First-principles data

Crystal & Symmetry & System & Theory & Result \\
\hline
Heusler InTiCu$_{2}$ & Fm$\bar{3}$m & - & DFT (r2SCAN) & mean on site force constant (Cu) 78 N/m; mean on site force constant (Ti) 125 N/m; mean on site force constant (In) 146 N/m \\
BaZn3(CO3)4 & R32 & - & hybrid DFT (HSE06) & electronic permittivity 2.93; refractive index 1.71; birefringence 0.177; reflectance below the gap 0.069; electronic polarisability 20.6 Å³ per formula unit \\
Bi$_{2}$DyO$_{4}$I & P4/mmm & conduction electrons & hybrid DFT (HSE06) & Seebeck coefficient at 300 K (doping 1e+18 per cm³) -316 μV/K; Seebeck coefficient at 300 K (doping 1e+19 per cm³) -138 μV/K; Seebeck coefficient at 300 K (doping 1e+20 per cm³) -36 μV/K \\
Ag2CdZn3Ga2S8 & P1 & - & DFT (r2SCAN) & rms displacement along one axis (S, 0 K) 5.1 pm; rms displacement along one axis (S, 300 K) 10.1 pm; rms displacement along one axis (Zn, 0 K) 4.9 pm; rms displacement along one axis (Zn, 300 K) 11.1 pm; rms displacement along one axis (Ga, 0 K) 4.3 pm; rms displacement along one axis (Ga, 300 K) 9.6 pm \\